compound, space group, case, method, result
rhombohedral Fe2Sb3, R-3c, under biaxial strain of +0.75% in the (0001) plane, r2SCAN+rVV10, electronic DOS in a window of about ±0.2 eV centered on the Fermi energy 0.669 states/eV per atom; electron spin polarization in an energy window around EF -27.05 %; highest spin moment of any atom 2.486 μ_B
trigonal ZrTaSe2Te2, P-3m1, 1 GPa, rVV10, electronic DOS in a window of about ±0.2 eV centered on the Fermi energy 0.508 states/eV per atom